[PBEsol on r²SCAN geometries] trigonal Nb2N (diniobium nitride) [P-31m], Li-for-Nb substitution, Δμi ≤ 0 and vacancy E_f ≥ 0 as the only bounds on the rich limits, no limits from other compounds (remark: not checked against measurements): solution energy (Nb-rich, Li from bulk Li) = 1.32 eV, solution energy (N-rich, Li from bulk Li) = -0.28 eV
[r2SCAN] amorphous In-Zn-O with In:Zn = 1:3, Zn atom (bonded to 4 O; 3.43 Å from the defect) at an O vacancy with one H 3.7 Å away (charge -1; as H on metal; the missing O was bonded to 4 Zn; the metals nearest to the vacant site are Zn at 1.3 Å, Zn at 1.7 Å, Zn at 1.7 Å, Zn at 2.8 Å and In at 3.3 Å) (remark: not checked against measurements; a learned potential made the glass; it may ionize in a larger cell; metals trap two of the electrons, and in HSE06 such forms are almost never as stable as charge +1; includes a lasting rearrangement of the glass; without the cell's charged background, about 0.2 eV higher per unit of positive charge; with the core hole its sign may differ): initial-state Zn 1s binding-energy shift (relative to its element's mean in the defect-free film) = 0.27 eV, initial-state Zn 1s binding-energy shift (relative to the same atom without the defect) = 0.04 eV
[PBEsol ΔSCF on r²SCAN+rVV10 geometries] clean diamond C(100)(2×1), symmetric-dimer reconstruction, C atom (in C4H12NSi; bonded to 3 H and Si; one of 2 alike) of reacted SiMe3(NMe2) (split into C4H12NSi (on C) and CH3 (on C)), surface coverage 0.99 nm⁻² (remark: not checked against measurements; other products may be lower): core-level C 1s binding-energy shift (relative to C bonded to 3 H and Si in gaseous SiMe3(NMe2)) = 0.10 eV
[RPBE on rescaled r²SCAN geometries] hexagonal MoP (molybdenum phosphide) [P-6m2], unsupported (11-20) film with a thickness of 1.13 nm, made, 7-atomic-layer slab, ordered F adsorption on the top side at a coverage of 5.6 × 10¹⁴ atoms/cm² (remark: functionals differ widely on its moments): density of states at the Fermi level (per atom of the conductor) = 0.685 states/(eV atom)
[DD-PBE0 on HSE06 geometries] rutile SnO2 [P42/mnm], Zn on Sn's site next to a vacancy of O, charge +1, spin 1/2, about Cs symmetry, nucleus: Sn with 6 O at 2.06 to 2.08 Å, 4.82 Å from the atom with the most spin, mean of 2 alike (remark: the isotropic part lacks core polarization): isotropic ¹¹⁹Sn hyperfine coupling a = 11.8 MHz, axial ¹¹⁹Sn hyperfine coupling b (A∥ = a + 2b) = -0.81 MHz
[r²SCAN ΔSCF on r²SCAN+rVV10 geometries] adsorbate-free Ru(0001), N atom (bonded to C and W, and to Ru of the surface) of intact adsorbed W(NtBu)2(NMe2)2, surface coverage 0.63 nm⁻² (remark: not checked against measurements; partly dissociated, with a bond stretched by over 18%; at best metastable, as a reacted form is lower): core-level N 1s binding-energy shift (relative to N bonded to C and W in gaseous W(NtBu)2(NMe2)2, after adding the adsorbate-free surface's work function) = 0.04 eV, initial-state part of the N 1s shift (relative to N bonded to C and W in gaseous W(NtBu)2(NMe2)2, after adding the adsorbate-free surface's work function) = 2.38 eV, final-state (screening) part of the N 1s shift (relative to N bonded to C and W in gaseous W(NtBu)2(NMe2)2, after adding the adsorbate-free surface's work function) = -2.34 eV
[r²SCAN on r²SCAN+rVV10 geometries] GaN(0001) with its top Ga layer fully capped by OH and H2O in a 3:1 ratio, Cl atom (in Cl5Si2; bonded to Si; one of 5 alike) of the adsorbed product of the step O-H* + Si2Cl6 → O-Si(SiCl3)Cl2* + HCl (SiCl3 = trichlorosilyl), surface coverage 0.95 nm⁻² (remark: the slab has an unscreened polarization field; the surface is metastable, as it has a lower form; the product may have lower forms): Bader charge of Cl (ground state) = -0.73 e, Bader charge of Cl (with the core hole, counting its charge) = 0.01 e, adsorbate's gain of Bader electrons with the core hole (which overstates the charge transfer) = 0.09, range of the initial-state Cl 2p3/2 shifts over the like atoms (highest less lowest) = 0.27 eV
[HSE06-D3(BJ)//r²SCAN+rVV10] hydroxylated α-cristobalite SiO2(101) (single silanols, 4.9 OH/nm²), reaction O-AlMe2* + AcOH → O-AlMe(OAc)* + CH4 (co-reactant's ligand exchange; following O-H* + AlMe3 → O-AlMe2* + CH4; the grafted Al is bonded to one O and one OH of the surface), 1.63 nm² surface cell: lowest unoccupied level of the slab (after the step, with any gaseous product gone, relative to vacuum) = -1.20 eV
[DD-PBE0 on HSE06 geometries] ordered Hf0.5Zr0.5O2 [Pc], pair made of an O-site vacancy and a Si-for-Hf substitution, polar orthorhombic phase, Hf and Zr in alternate (001) planes, charge +1, spin 1/2, on the O site with 2 Hf and 2 Zr at a mean 2.19 Å, about C1 symmetry, nucleus: O with 2 Hf at 2.14 to 2.20 Å and 2 Zr at 2.15 to 2.26 Å, 2.2 Å from the atom with the most spin (remark: this charge is never the stable one): isotropic ¹⁷O hyperfine coupling a = -10.7 MHz, axial ¹⁷O hyperfine coupling b (A∥ = a + 2b) = -3.66 MHz, quadrupole coupling eQVzz/h of ¹⁷O = -1.27 MHz, net spin on the atom (in its Voronoi cell) = 0.057 electrons
[PBEsol] polar orthorhombic (Pca21) Hf0.5Zr0.5O2 with Sr on 3.12% of the cation sites and compensating vacancies on 1.56% of the O sites, clamped to the polar phase's (111) plane at +1% biaxial strain, in its own lowest orientation, one quasi-random Zr16Hf15SrO63 cell (remark: not checked against measurements): energy relative to the polar Pca21 film = 0.0 meV per formula unit
[r2SCAN] monoclinic (P21/c) ZrO2, clamped to the polar phase's (101) plane at +1% biaxial strain, in its own lowest orientation (remark: not checked against measurements): energy relative to the polar Pca21 film = 74.4 meV per formula unit
[harmonic transition-state theory on RPBE//rev-vdW-DF2] the reaction CoCl2* → CoCl* + Cl* on Si-terminated CoSi2(111) precovered with 6.3 I per nm², 1.12 nm² cell (remark: the layer rearranges into a lower form than its reference; the layer has a lower arrangement that the search missed; the saddle has no imaginary mode on a rigid slab; counts from the reactant's rearranged layer; the top may be too high, as its layer is in a higher form than the reactant's): log10 of the forward rate constant in s⁻¹ (200 °C) = 2.7, log10 of the forward rate constant in s⁻¹ (300 °C) = 4.5, log10 of the forward rate constant in s⁻¹ (400 °C) = 5.8
[HSE06] V_O + N near the interface of a-HfO2 on a-In2O3, 2.0 Å deep in a-HfO2, measured from interface 1 (remark: one site in one model): net spin moment (charge state +2) = 1 μB, length of the N atom's shortest bond, to O (charge state +2) = 1.329 Å, intrinsic atomic orbital (IAO) charge of the N atom (charge state +2) = -0.36 e, largest Hirshfeld spin of one atom, on N (charge state +2) = 0.48 μB
[r²SCAN-D4/SMD//B3LYP-D4 with no outer waters] anation of [ZnBr(H2O)5]⁺ by Br⁻ to form [ZnBr2(H2O)2] + 3 H2O in aqueous medium (remark: the same calculation in ωB97M-V/SMD missed its lab check; the method's mean absolute error on like measurements is 10.1 log units): log10 of the binding constant at 25 °C = 8.7
[HISS + one-dimensional multiphonon theory with HSE06 coupling] monoclinic InGaZnO4 (IGZO) [P2/m], pair made of a Sn-for-In substitution and a N-for-O substitution, cation-ordered model, In site with 6 nearest-neighbour O averaging 2.19 Å, O site with 1 Ga and 3 In nearest neighbours averaging 2.15 Å, net spin moment 1 μB for charge +1 and 0 μB for charge 0 (remark: the pair isn't bound at some charges; other routes probably dominate; such values missed their lab check badly, and real capture can be far faster): direct multiphonon capture cross-section at 300 K (electron capture at charge +1) = 1.2e-20 cm²
[DD-r²SCAN] orthorhombic Si2N2O (disilicon dinitride oxide) [Cmc2_1], pair made of an Al-for-Si substitution and an Al-for-Si substitution, ground-state configuration in each charge state (remark: not checked against measurements): relaxation volume (charge -1, Fermi level at the valence band top) = 14.7 Å³, relaxation volume (charge -1, Fermi level at the conduction band bottom) = 4.5 Å³
[optB88-vdW//rev-vdW-DF2] reaction SiH3CH3* → CH3* + SiH3* on Si-terminated MnP-type RhSi(011) (axes b < a < c) precovered with 4.4 CH2CHCH2 per nm², 1.58 nm² surface supercell (remark: the same calculation in rev-vdW-DF2 missed its lab check on clean surfaces' barriers; the layer rearranges into a higher form than its reference, and a lower one may exist; the barrier may be too high, as the path starts above the reactants' lowest state): reverse activation barrier from the separately adsorbed products = 4.61 eV
[r²SCAN ΔSCF on r²SCAN+rVV10 geometries] bare Pd(111), S atom (bonded to H and C, and to 2 Pd of the surface) of intact adsorbed EtSH, coverage 0.95 per nm² (remark: its lab check passed, but had no case like this): core-level S 2p3/2 binding energy (from the Fermi level, calibrated to one measured line) = 163.68 eV
[r²SCAN ΔSCF on r²SCAN+rVV10 geometries] hydroxylated α-Al2O3 (0001) facet with bridge-bonded OH at a surface concentration of 15.3/nm², Al atom (in CH3AlClO3; bonded to C and Cl, and to 3 O of the surface) of the adsorbed product of the step O-AlMeCl* + O3 → O-AlCl(CH2-OOOH)* (earlier: AlMe2Cl monomer binds at O-H and loses Me as CH4), surface coverage 0.73 nm⁻² (remark: its lab check passed, but had no case like this; its calibration, in a metal, may not carry over; the product may have lower forms): core-level Al 2p3/2 binding energy (from the vacuum level of the adsorbate-free surface, calibrated to one measured line) = 78.02 eV
[r²SCAN-D4/SMD//B3LYP-D4] aqueous cleavage of the Si-Si bond of SiF-Si at a corner of a ten-atom cage cut from silicon and capped with H, as on a (111) face (a cluster model of silicon) by HF with H3O⁺, 3 extra explicit H2O, [preassociated etchant] = 1 M, associative mechanism (remark: this method missed its lab check; the change with temperature is unreliable): log10 of the Eyring rate per bond in s⁻¹ (80 °C, 1 mol/L of preassociated etchant) = -7.5
[HSE06 on r²SCAN geometries] Ga2O3 in the amorphous state, Ga atom (bonded to 4 O; 2.52 Å from the defect) at interstitial H (charge +1; as a hydroxyl; nearest metals Ga at 2.3 Å, Ga at 2.3 Å, Ga at 2.5 Å, Ga at 2.5 Å and Ga at 3.1 Å) (remark: such values missed their lab check; a learned potential made the glass): quadrupole coupling C_Q of ⁷¹Ga = 6.8 MHz
[rev-vdW-DF2] elementary step SiIOCH3* → SiOCH3* + I* on the Si-terminated (210) surface of HfSi (cell with b < c < a) (remark: this method missed its lab check): activation barrier from the adsorbed reactant = 0.10 eV
[HSE06 at r²SCAN's lattice] cubic zinc sulphide, pair made of a H interstitial and an Al-for-Zn substitution, charge 0, C3v symmetry, local vibrational mode: the highest of 5, mainly a stretch of Al-H: harmonic wavenumber (64-site cell, one k-point) = 1659 cm-1
[LAK on r²SCAN geometries] amorphous Ga-Zn oxide (Ga:Zn = 1:1), O atom (bonded to 1 Ga and 2 Zn; 3.39 Å from the defect) at interstitial H (charge -1; as a hydroxyl; nearest metals Zn at 2.6 Å, Ga at 2.6 Å, Zn at 2.7 Å, Zn at 2.8 Å and Ga at 2.9 Å) (remark: such values missed their lab check; a learned potential made the glass; metals trap two of the electrons): quadrupole coupling C_Q of ¹⁷O = 3.99 MHz
[PBEsol] Ni (nickel), pair made of a single vacancy and substitutional vanadium, ground-state configuration along the migration path: local moment on the solute = -0.5 μB, change in the total moment from the defect = -4.8 μB
[ωB97M-V//ωB97X-D3(BJ)] gas-phase dissociative electron attachment e⁻ + WOCl4(NCMe) → WOCl3(NCMe)⁻ (rearranged) + Cl, NCMe: acetonitrile (remark: not checked against measurements): thermochemical threshold energy at 0 K = -0.15 eV
[DD-PBE0] two H sitting in one O vacancy of amorphous In-Ga oxide having In:Ga = 1:5 (remark: a learned potential made the glass; not checked against measurements): standard deviation over sites of the transition level (+2/0) = 0.20 eV
[DD-RSH-CAM] tausonite (STO), Au interstitial (remark: this charge state isn't settled): distance from the Au atom to its nearest neighbour, O (charge +3) = 1.96 Å, distance from the Au atom to its nearest neighbour, O (charge +1) = 2.02 Å
[HSE06] MgO (magnesia), pair made of a Sc-for-Mg substitution and a F-for-O substitution, charge 0, spin 1, about Cs symmetry, nucleus: O with 5 Mg at 2.05 to 2.11 Å and 1 Sc at 2.26 Å, 2.26 Å from the atom with the most spin (remark: the ground state is unsure): net p spin on the atom (in its PAW sphere) = 0.007 electrons
[r2SCAN] 4H-silicon carbide, pair made of a Si-site vacancy and a Ti-for-Si substitution, Si(h) and Si(k) sites, total magnetization 3 μ_B (q = -1) and 2 μ_B (q = -2) (remark: the same atoms are lower as another defect; the spin is unsure; such values missed their lab check): relaxation energy (charge -1, from the geometry of charge -2) = 0.29 eV, Huang Rhys factor (charge -1, from the geometry of charge -2) = 4.4, effective phonon energy (charge -1, along the -1/-2 configuration coordinate) = 53 meV, relaxation energy (charge -2, from the geometry of charge -1) = 0.26 eV, Huang Rhys factor (charge -2, from the geometry of charge -1) = 4.0, effective phonon energy (charge -2, along the -1/-2 configuration coordinate) = 51 meV
[r²SCAN+rVV10] Si0.5Ge0.5(100)-(2×1) with one F per dimer atom, etch step F(g) → F (on the site's own Ge), with the surface's Ge-F parted, and Si-F formed (the first reaction of F• near the Ge-Si back bond of (*Si)GeF3; once the site has reacted with 2 F2), initial bond lengths at one Ge site: Ge–F 1.70, 1.74, 1.75 Å, Ge–Si 2.38 Å, cell area 1.22 nm² (remark: its electronic state is in doubt; one random arrangement of the alloy): zero-point correction to the reaction energy (from the separated reactants to the product) = 0.06 eV
[r²SCAN+rVV10] (Nb, N) co-substituted perovskite BaZrO3 (1 Nb on Zr sites and 1 N on O sites per 8 formula units), most stable of the configurations tested, unstressed, P4 space group (remark: not checked against measurements): mean bond length of Ba = 2.957 Å, shortest bond of Ba = 2.876 Å, effective coordination number of Ba = 11.9, largest displacement of Ba from its ideal site = 0.05 Å, mean bond length of Zr = 2.098 Å, shortest bond of Zr = 2.050 Å